PBEsol predicts that MgCd2Te3 (Cm) (on the lattice of MgZn2Te3) has a mean nearest-neighbor separation of 2.665 Å and a mean distance between the cadmium site and the 4 closest atoms of 2.699 Å.

HSE06 predicts that B1 YN (+2% [001] uniaxial strain, lateral dimensions fixed) has a mean nearest-neighbor separation of 2.441 Å, a shortest Y–neighbor distance in the first coordination shell of 2.441 Å and a distance from yttrium to the furthest atom in its first coordination sphere of 2.490 Å.